Computed values

At the HSE06 ΔSCF on r2SCAN+rVV10 geometries level, a surface Al atom (bonded to 3 O, and to N of the adsorbate; 0.4 Å above the adsorbate-free surface's top heavy atom; Al-O 1.73 to 1.75 Å, Al-adsorbate N 1.94 Å) beside intact adsorbed Ta(NMe2)5 on pristine α-Al2O3(0001) (coverage 0.73 per nm²) (remark: its lab check passed, but had no case like this; partly dissociated, with a bond stretched by over 18%; at best metastable, as a reacted form is lower) shows an EB(Al 2p3/2) − EB(substrate Al 2p3/2) of -1.01 eV.
According to PBEsol ΔSCF on r2SCAN+rVV10 geometries, an Al atom (in C3H7AlO; bonded to O, and to 3 O of the surface) of the adsorbed product of the step O-H* + O-AlMe(OiPr)* → (O)2Al(OiPr)* + CH4 (earlier: AlMe2(OiPr) monomer binds at O-H and loses Me as CH4) on amorphous InGaZnO4 with 6.9 OH per nm² (coverage 0.86 per nm²) (remark: not checked against measurements; one small patch, and a learned potential made the glass; the surface is metastable, as it has a lower form; the product may have lower forms) has an EB(Al 2p3/2) − EB(Al 2p3/2 of gaseous AlMe2(OiPr), site bonded to O and 2 C) of -0.58 eV.
According to HSE06 ΔSCF on r2SCAN+rVV10 geometries, a surface Al atom (bonded to 3 N, and to As of the adsorbate; 0.1 Å below the adsorbate-free surface's top heavy atom) beside intact adsorbed AsH3 on pristine AlN (10-10) facet (coverage 1.08 per nm²) (remark: its lab check passed, but had no case like this; at best metastable, as a reacted form is lower) has an EB(Al 2p3/2) − EB(substrate Al 2p3/2) of 0.49 eV.
According to r2SCAN ΔSCF on r2SCAN+rVV10 geometries, an Al atom (bonded to 2 C and Cl, and to O of the surface) of intact adsorbed [AlMe2Cl]2 on α-cristobalite SiO2(101) with 4.9 single silanols per nm² (coverage 0.61 per nm²) (remark: not checked against measurements; partly dissociated, with a bond stretched by over 18%) has a core-level Al 2p3/2 binding-energy shift (relative to Al bonded to 2 C and 2 Cl in gaseous [AlMe2Cl]2) of -0.60 eV, an initial-state part of the Al 2p3/2 shift (relative to Al bonded to 2 C and 2 Cl in gaseous [AlMe2Cl]2) of -0.08 eV and a final-state (screening) part of the Al 2p3/2 shift (relative to Al bonded to 2 C and 2 Cl in gaseous [AlMe2Cl]2) of -0.52 eV.
According to HSE06 ΔSCF on r2SCAN+rVV10 geometries, an Al atom (in C4H10AlO; bonded to O and C, and to 2 O of the surface) of the adsorbed product of the step O-H* + AlMe2(OiPr) → O-AlMe(OiPr)* + CH4 on amorphous HfO2 with 6.7 OH per nm² (coverage 0.84 per nm²) (remark: not checked against measurements; one small patch, and a learned potential made the glass; the product may have lower forms) has an EB(Al 2p3/2) − EB(Al 2p3/2 of gaseous AlMe2(OiPr), site bonded to O and 2 C) of -1.50 eV.